compound & symmetry & method & result \\
\hline
Li4CoHfO6 & C2 & r²SCAN+U shifted to the HSE06 gap & long-wavelength refractive index 2.17; ε∞ 4.70; optical constant n at 589 nm 2.30; long-wavelength Δn 0.107; birefringence (λ = 589 nm) 0.135; reciprocal dispersive power 10 \\
aktashite (Cu6Hg3As4S12) & - & r²SCAN shifted to the HSE06 gap & long-wavelength refractive index 3.08; ε∞ 9.48; optical constant n at 589 nm 3.51; long-wavelength Δn 0.001; birefringence (λ = 589 nm) 0.053; direct-transition absorption onset at α = 1 × 10⁴ cm⁻¹ 1.28 eV \\
C12H10N2S6 & P-1 & r²SCAN+rVV10 shifted to the HSE06 gap & long-wavelength refractive index 2.02; ε∞ 4.08; optical constant n at 589 nm 2.02; long-wavelength Δn 0.455; birefringence (λ = 589 nm) 0.637; direct-transition absorption onset at α = 1 × 10⁴ cm⁻¹ 1.39 eV \\
AgGaPoSe & #24 & r²SCAN+rVV10 shifted to the HSE06 gap & long-wavelength refractive index 3.21; ε∞ 10.3; optical constant n at 589 nm 3.92; long-wavelength Δn 0.033; birefringence (λ = 589 nm) 0.159; direct-transition absorption onset at α = 1 × 10⁴ cm⁻¹ 0.76 eV \\
LiTi2Cl6 & #12 & r²SCAN+U+rVV10 shifted to the HSE06 gap & long-wavelength refractive index 2.21; ε∞ 4.88; long-wavelength Δn 0.895; birefringence (λ = 589 nm) 1.076; direct-transition absorption onset at α = 1 × 10⁴ cm⁻¹ 1.21 eV; computed offset of the absorption onset above the band gap 0.00 eV \\
AgScP2Se6 & #163 & r²SCAN+rVV10 shifted to the HSE06 gap & long-wavelength refractive index 2.75; ε∞ 7.56; optical constant n at 589 nm 3.07; long-wavelength Δn 0.355; birefringence (λ = 589 nm) 0.490; direct-transition absorption onset at α = 1 × 10⁴ cm⁻¹ 2.49 eV \\
KCO2N3 & #14 & r²SCAN shifted to the HSE06 gap & long-wavelength refractive index 1.69; ε∞ 2.84; optical constant n at 589 nm 1.73; long-wavelength Δn 0.458; birefringence (λ = 589 nm) 0.504; reciprocal dispersive power 23 \\
Cs3SrMg2H9 & #164 & r²SCAN shifted to the HSE06 gap & long-wavelength refractive index 1.86; ε∞ 3.47; optical constant n at 589 nm 1.92; long-wavelength Δn 0.002; birefringence (λ = 589 nm) 0.004; reciprocal dispersive power 21 \\
CuInHfS3 & #63 & r²SCAN shifted to the HSE06 gap & long-wavelength refractive index 3.08; ε∞ 9.46; optical constant n at 589 nm 3.49; long-wavelength Δn 0.131; birefringence (λ = 589 nm) 0.241; direct-transition absorption onset at α = 1 × 10⁴ cm⁻¹ 1.68 eV \\
Cs4OI2 & #139 & r²SCAN+rVV10 shifted to the HSE06 gap & long-wavelength refractive index 1.73; ε∞ 3.00; optical constant n at 589 nm 1.78; long-wavelength Δn 0.046; birefringence (λ = 589 nm) 0.060; direct-transition absorption onset at α = 1 × 10⁴ cm⁻¹ 3.48 eV \\
MnFe(PO4)2 & #26 & r²SCAN+U shifted to the HSE06 gap & long-wavelength refractive index 1.87; ε∞ 3.50; optical constant n at 589 nm 1.94; long-wavelength Δn 0.080; birefringence (λ = 589 nm) 0.098; reciprocal dispersive power 13 \\
Nb3Sb3O13 & #8 & r²SCAN shifted to the HSE06 gap & long-wavelength refractive index 2.10; ε∞ 4.40; optical constant n at 589 nm 2.18; long-wavelength Δn 0.146; birefringence (λ = 589 nm) 0.177; reciprocal dispersive power 19 \\